- Na2HAsO4 (P21): r2SCAN shifted to the HSE06 gap index of refraction for b-polarized light (589 nm) 1.57, refractive index for 589 nm light polarised at an angle of 31° to the a-axis 1.57, refractive index at 589 nm at 56° to the c axis 1.64
- Zr2Co5ZnB2 (P4/mbm): r²SCAN orbital-resolved DOS at E_F for Zr 4d (eV⁻¹ per Zr atom) 0.20, orbital-resolved DOS at E_F for Co 3d (eV⁻¹ per Co atom) 0.30, orbital-resolved DOS at E_F for Zn 3d (eV⁻¹ per Zn atom) 0.014, orbital-resolved DOS at E_F for B 2p (eV⁻¹ per B atom) 0.088